First-principles data

DyRu4B4 [I4_1/acd, tetragonal]; DFT (PBEsol); ρ (I ∥ a) at 300 K: 130 μΩ·cm; resistivity ρc at T = 300 K: 210 μΩ·cm
Ca3SbN [Pm-3m]; DFT (r2SCAN); wavenumber ν̃ of the most intense IR line: 322 cm-1; intensity of the strongest infrared line: 4253 km/mol; total infrared absorption intensity: 5041 km/mol; highest longitudinal-optic (LO) polar mode frequency: 428 cm-1
Sr2Cu3O5 [Cmmm, orthorhombic], at a temperature of 600 K; DFT (r2SCAN); median vg of heat-carrying phonons along the direction of lowest κ: 2.0 km s⁻¹; median lifetime of heat-carrying phonons along the direction of lowest thermal conductivity: 2.5 ps
Cr4O2SeS [Pm]; DFT (r2SCAN) (remark: without LO-TO splitting); highest optical phonon frequency at Γ: 541 cm-1
Ho2Se3 [Fddd, orthorhombic], at a temperature of 600 K; r2SCAN+rVV10; percentage ratio of third-order to harmonic forces under classical thermal sampling: 25; four-phonon scattering as a percentage of all scattering of heat-carrying phonons: 8; tunnelling contribution as a percentage of thermal conductivity: 13
Ba2Sr2As2O [I4/mmm, tetragonal], at a temperature of 300 K; r2SCAN+rVV10; percentage ratio of third-order to harmonic forces under classical thermal sampling: 17; four-phonon scattering as a percentage of all scattering of heat-carrying phonons: 14; tunnelling contribution as a percentage of thermal conductivity: 9
LaTi(PO4)2 [C2, monoclinic], at a temperature of 600 K; r2SCAN+U; median heat-carrier MFP: 4.5 nm; κ-weighted median phonon speed: 2.9 km s⁻¹; median lifetime of the phonons responsible for heat conduction: 1.6 ps
RhSbS [P2_13, cubic]; DFT (r2SCAN); low-frequency dielectric constant: 22.6
SrMgSbF [P4/nmm, tetragonal], at a temperature of 600 K; DFT (r2SCAN); 50% quantile of the κL-weighted phonon frequency distribution: 53 cm-1; 90% quantile of the κL-weighted phonon frequency distribution: 220 cm-1
Pb2Ge(SeO3)4 [P2_1/c, monoclinic]; DFT (r2SCAN); Pb-projected mean phonon frequency: 75 cm-1; Ge-projected mean phonon frequency: 267 cm-1; Se-projected mean phonon frequency: 253 cm-1; O-projected mean phonon frequency: 431 cm-1
ZnO [P63mc], electrons; r2SCAN + spin-orbit coupling; S (900 K, doping 1e+18 cm⁻³): -431 uV/K; S (900 K, doping 1e+19 cm⁻³): -240 uV/K; S (900 K, doping 1e+20 cm⁻³): -90 uV/K
SrAu5 [P6/mmm]; DFT (r2SCAN); mean Sr on-site force constant: 45 N/m; mean Au on-site force constant: 102 N/m
weberite Pb2Sb2O7 [Ima2, orthorhombic]; DFT (r2SCAN); mean Pb on-site force constant: 95 N/m; mean Sb on-site force constant: 520 N/m; mean O on-site force constant: 192 N/m
AgGaP2S6 [C2]; r2SCAN+rVV10 and r2SCAN; mean polar LO phonon energy: 27 meV
B2 ScZn; DFT (r2SCAN); 1D u_rms(Sc) at 298 K: 0.090 angstrom; 1D u_rms(Zn) at 298 K: 0.107 angstrom
CsTmS2 [R-3m, rhombohedral], at a temperature of 300 K; r2SCAN+rVV10; percentage ratio of third-order to harmonic forces under classical thermal sampling: 20; four-phonon scattering as a percentage of all scattering of heat-carrying phonons: 14; tunnelling contribution as a percentage of thermal conductivity: 1
monoclinic SiAs [C2/m, monoclinic]; HSE06 + spin-orbit coupling; S (undoped, τ ∝ 1/DOS, 900 K): 94 uV/K
Cu3AsO4 [I-42m, tetragonal]; r2SCAN + spin-orbit coupling (remark: The undoped crystal's own electrons and holes change the coefficient by 10 μV/K or more up to 10²¹ per cm³ at 300 K, up to 10²¹ at 600 K and up to 10²¹ at 900 K, and the second set's often at heavier doping and lower temperature too. Those values, of which some even have their sign reversed, hang on the overlap, and on giving electrons and holes the same relaxation time. r2SCAN can close a real gap. HSE06 gives these bands a gap of 0.39 eV); σaa/τ at zero doping and T = 300 K: 19 ×10¹⁸ per Ω m s; σaa/τ at zero doping and T = 600 K: 28 ×10¹⁸ per Ω m s; σaa/τ at zero doping and T = 900 K: 38 ×10¹⁸ per Ω m s; conductivity-to-relaxation-time ratio (undoped, c direction, 300 K): 16 ×10¹⁸ per Ω m s; conductivity-to-relaxation-time ratio (undoped, c direction, 600 K): 24 ×10¹⁸ per Ω m s; conductivity-to-relaxation-time ratio (undoped, c direction, 900 K): 34 ×10¹⁸ per Ω m s
CdIn2GeN4 [I-42m, tetragonal], CB electrons; r2SCAN + spin-orbit coupling (remark: The undoped crystal's own electrons and holes change the coefficient by 10 μV/K or more up to 10¹⁸ per cm³ at 600 K and up to 10¹⁸ at 900 K, and the second set's often at heavier doping and lower temperature too. Those values hang on the gap, and on giving electrons and holes the same relaxation time. r2SCAN usually makes a gap too narrow. HSE06 gives these bands a gap of 1.16 eV); S (300 K, doping 1e+18 cm⁻³): -168 uV/K; S (300 K, doping 1e+19 cm⁻³): -55 uV/K
MoO2F2 [Cmcm, orthorhombic], at a temperature of 300 K; r2SCAN+rVV10; median heat-carrier MFP: 6.0 nm; κ-weighted median phonon speed: 2.6 km s⁻¹; median lifetime of the phonons responsible for heat conduction: 1.6 ps
ThSiO4 [P2_1/c, monoclinic], holes in the valence band; r2SCAN + spin-orbit coupling; S (300 K, doping 1e+18 cm⁻³): 632 uV/K; S (300 K, doping 1e+19 cm⁻³): 434 uV/K; S (300 K, doping 1e+20 cm⁻³): 241 uV/K; S (300 K, doping 1e+21 cm⁻³): 77 uV/K
BaSrSiO4 [P2_12_12_1, orthorhombic]; DFT (r2SCAN) (remark: signs depend on the cell's orientation); SHG coefficient d14: -0.26 pm/V
RbAl(NH2)4 [P4/n, tetragonal], CB electrons; r2SCAN + spin-orbit coupling; maximum PF/τ at 300 K: 2.7 ×10¹⁰ W/(m K² s); maximum PF/τ at 600 K: 7.5 ×10¹⁰ W/(m K² s); maximum PF/τ at 900 K: 14 ×10¹⁰ W/(m K² s)
GaSi3C3N [Pm]; hybrid DFT (HSE06); electronic part of the relative permittivity (εel): 6.09; refractive index n: 2.47; optical anisotropy Δn: 0.053; sub-bandgap reflectance: 0.179; electronic polarizability volume: 12.6 Å³ per formula unit
CaFe2Ti2(PO4)6 [R3, rhombohedral]; r2SCAN+U; 1D u_rms(Ca) at 298 K: 0.132 angstrom; 1D u_rms(Fe) at 298 K: 0.071 angstrom; 1D u_rms(Ti) at 298 K: 0.071 angstrom; 1D u_rms(P) at 298 K: 0.070 angstrom; 1D u_rms(O) at 298 K: 0.102 angstrom
Y3CuGeS7 [P6_3, hexagonal]; DFT (r2SCAN); maximum e33 over all directions: 1.78 C/m²; largest longitudinal piezoelectric charge coefficient: 66.9 pC/N; largest shear piezoelectric modulus d: 70.5 pC/N; hydrostatic piezoelectric strain coefficient (magnitude): 20.7 pC/N; maximum longitudinal g coefficient: 240 mV m/N; maximum k_t²: 25.3 %
V2CAs MAX phase; DFT (r2SCAN); ρ(300 K): 29.0 μΩ·cm [experiment: resistivity 130 μΩ cm (300 K)]
Sr4TeS3 [R-3m], at 300 K; r2SCAN+rVV10; κL: 5.0 W/m·K; lattice contribution to thermal conductivity in the isotopically pure limit: 5.0 W/m·K; lattice contribution to the thermal conductivity with 100 nm grains: 3.3 W/m·K; lattice thermal diffusivity (D_lat): 3.7 mm²/s; constant-volume heat capacity: 1.34 MJ/(m³ K); heat-capacity-weighted relative anharmonic linewidth (% of phonon frequency): 1.2
ScVO4 [P2/c], electrons; r2SCAN + spin-orbit coupling; S (900 K, doping 1e+18 cm⁻³): -845 uV/K; S (900 K, doping 1e+19 cm⁻³): -646 uV/K; S (900 K, doping 1e+20 cm⁻³): -448 uV/K; S (900 K, doping 1e+21 cm⁻³): -250 uV/K
Li2CN2 [I4/mmm, tetragonal], holes in the valence band; HSE06 + spin-orbit coupling; maximum PF/τ at 300 K: 14 ×10¹⁰ W/(m K² s); maximum PF/τ at 600 K: 37 ×10¹⁰ W/(m K² s); maximum PF/τ at 900 K: 61 ×10¹⁰ W/(m K² s)
CaTeO4 [Pbcn, orthorhombic], CB electrons; HSE06 + spin-orbit coupling; S (900 K, doping 1e+18 cm⁻³): -564 uV/K; S (900 K, doping 1e+19 cm⁻³): -367 uV/K; S (900 K, doping 1e+20 cm⁻³): -181 uV/K; S (900 K, doping 1e+21 cm⁻³): -52 uV/K
Nd2Ta2O7Cl2 [C2/m, monoclinic], at a temperature of 300 K; DFT (r2SCAN); percentage ratio of third-order to harmonic forces under classical thermal sampling: 13; four-phonon scattering as a percentage of all scattering of heat-carrying phonons: 5; tunnelling contribution as a percentage of thermal conductivity: 5